Simulation summary

* ordered Ge0.25Si0.75O2 [Pmmm, no. 47]: SevenNet-l3i5 (machine-learned potential) energy per atom referenced to the Immm atomic arrangement 11.08 meV/atom
* ordered Sn0.75Si0.25O2 [Pmm2, no. 25]: optB86b-vdW (remark: doubtful: it includes the strain energy of another functional's geometry) energy per atom referenced to the Immm atomic arrangement 22.09 meV/atom